{"compound": "diamond cubic Si", "space_group": "Fd-3m", "system": "interstitial Ti", "method": "HSE06 hybrid DFT", "nearest-neighbour Ti–Si distance, charge state +2 [Å]": 2.47, "nearest-neighbour Ti–Si distance, charge state +1 [Å]": 2.46, "nearest-neighbour Ti–Si distance, charge state 0 [Å]": 2.43}